First-principles data

According to DD-r2SCANH, hexagonal InGaO3 ([11-20], [0001] shear strain component = +3.38%) has a theoretical band gap of 4.07 eV. When unstrained InGaO3 (β-Ga2O3 type, C2/m) is measured, the band gap is 3.3 eV (approximate).
At the r²SCAN level, coesite (silica) shows a theoretical band gap of 6.52 eV. When SiO2 (hexagonal, P3121) is measured, the band gap is 8.9 eV (direct).